- In2NP (P3m1), (11-20) surface, 7.8 Å film: r2SCAN+D3(BJ) (remark: doubtful: it includes the strain energy of another functional's geometry) surface energy 0.6 J/m²